Ti<sub>2</sub>Ni<sub>3</sub>Bi<sub>3</sub> in #43
functional: r²SCAN+rVV10
average volume per atom: 20 Å3/atom